Calculated properties

Ca/Ge co-doped zinc-blende AlN (12.5% Ca and 12.5% Ge, as fractions of cation sites), unstressed, disorder represented by a single Al36Ca6Ge6N48 quasirandom cell / DFT-LDA (remark: not checked against measurements) / unit-cell edge length a 4.448 Å
reactant complex of the gas-phase abstraction Rh(MeCp)(chd) + H → Rh(cyclo[C(CH2)CHCHCHCH])(chd) + H2, doublet; chd: 1,3-cyclohexadiene / r2SCAN-D4//ωB97X-D3(BJ) (remark: not checked against measurements) / ΔH(298 K) relative to separated reactants -118.9 kJ mol⁻¹